MoO$_2$ (space group Pm, monoclinic) by PBEsol => ρ$_{calc}$ 4.86 g/cm³, electronic density of states at the Fermi level N(E$_F$) 0.21 per eV per atom; vs lab value: MoO2 (rutile-type): density 6.47 g/cm³
KSi (space group P-43n) by r²SCAN => ρ$_{calc}$ 1.78 g/cm³, energy relative to competing phases -124 meV atom⁻¹, crystal binding energy relative to isolated atoms 2.90 eV/atom